CoNb$_3$ [Fm$\bar{3}$m] was studied in PBEsol, where its atomic volume equals 16 A^3/atom.